Computed values

D8m Cr5Si3, non-spin-polarized by DFT (r2SCAN) → ρ_calc 6.21 g cm⁻³, cohesive energy per atom 4.06 eV per atom, N(EF) 0.825 per eV per atom [experimental value: Cr5Si3 (I4/mcm): density 5.864 g/cm³ (X-ray)]
In9Cu11 in P2/m by DFT (r2SCAN) → ρ_calc 8.65 g cm⁻³, decomposition energy ΔEd (compound minus competing phases) 9 meV per atom, cohesive energy per atom 3.27 eV per atom, N(EF) 0.22 per eV per atom [experimental value: In9Cu11 (CuAl type, C2/m): density 8.61 g/cm³ (single crystal, X-ray density, X-ray diffraction)]
ZrZn2Ge2 in Cmcm by DFT (r2SCAN) → ρ_calc 7.36 g cm⁻³, decomposition energy ΔEd (compound minus competing phases) 28 meV per atom, cohesive energy per atom 3.63 eV per atom, N(EF) 0.28 per eV per atom
calcite CaCO3 in R-3c by DFT (r2SCAN) → ρ_calc 2.71 g cm⁻³, decomposition energy ΔEd (compound minus competing phases) -223 meV per atom, cohesive energy per atom 6.08 eV per atom [experimental value: density 2.71 g/cm³ (trigonal (marble)), cohesive energy 2850 kJ/mol (standard enthalpy of atomisation)]
ScFeO3 in Pnma by DFT (r2SCAN) → ρ_calc 4.83 g cm⁻³, decomposition energy ΔEd (compound minus competing phases) 55 meV per atom, cohesive energy per atom 6.16 eV per atom
Mg2SrAs2 in P-3m1 by DFT (r2SCAN) → ρ_calc 3.79 g cm⁻³, decomposition energy ΔEd (compound minus competing phases) -125 meV per atom, cohesive energy per atom 3.35 eV per atom
Ti4ZnCa23O32 in Cmmm by PBE0 → ρ_calc 3.40 g cm⁻³, decomposition energy ΔEd (compound minus competing phases) 33 meV per atom
CaMo2O4 in Pnma by r2SCAN+U → ρ_calc 5.89 g cm⁻³, decomposition energy ΔEd (compound minus competing phases) -45 meV per atom